PBE0-D3(BJ)/SMD//B3LYP-D4 with no outer waters and a literature proton hydration energy gives the reaction [Cd(C6H5N3)(H2O)5]²⁺ ⇌ [Cd(C6H4N3)(H2O)5]⁺ + H⁺ in aqueous solution (ligand, in any protonation state: benzotriazole) (remark: the same calculation in ωB97M-V/SMD missed its lab check; the method's mean absolute error on like measurements is 4.1 log units) a pK_a at 25 °C of 6.2.